Simulation summary

SiI3OCH3 adsorbed on Si-terminated NbSi2(10-12); rev-vdW-DF2; shortest bond from adsorbate I to surface Nb: 3.06 Å; C-H bond length within the adsorbate: 1.10 Å; C-O bond length within the adsorbate: 1.44 Å; O-Si bond length within the adsorbate: 1.64 Å; longest Si-I bond length within the adsorbate: 2.55 Å